{"compound": "tetragonal YThN₂", "space_group": "P4/mmm", "method": "AM05", "remark": "doubtful: it includes the strain energy of another functional's geometry", "mixing energy relative to ThN and YN in the Fm3̄m structure [meV/atom]": 20.79}